[r2SCAN+U+rVV10 shifted to the HSE06 gap] C7H14MnO12 [P-1]: refractive index at 589 nm (at 29° from a) = 1.48, refractive index at 589 nm (at 40° from c) = 1.71, refractive index at 589 nm (at 13° from b) = 1.90